Crystal	Case	Theory	Remark	Dopant–vacancy pair binding energy, adjacent Ta vacancy, positive if attractive [eV]	Vacancy-hop activation energy relative to Ta self-diffusion (migration barrier difference minus binding energy) [eV]
Ta-site Be in amorphous Ta50Si20N30	arithmetic mean over sites	PBEsol on r²SCAN geometries	not checked against measurements; a learned potential made the glass; some hops differ from the host atom's; only 2 sites gave a value; sites were chosen for an easy hop of the host's atom	-0.24	-1.33